Computed values

InCu3Au4Sn4 (C2/m)
functional: r²SCAN
cell parameter a: 13.68 Å
lattice constant b: 4.243 Å
unit cell dimension c: 8.458 Å
ρ_calc: 11.15 g cm⁻³
average distance from each atom to its closest neighbor: 2.705 Å
cell angle beta (conventional cell): 107.9 deg